Calculated properties

interstitial H at the (011) twin boundary in monoclinic HfO2, charge +1, one solute atom per 1.13 nm² by PBEsol (remark: not checked against measurements; no finite-size charge correction; the two grains differ in potential) -> minimum segregation energy over all sites, referenced to an interstitial site in bulk HfO2 (negative = attractive) -0.33 eV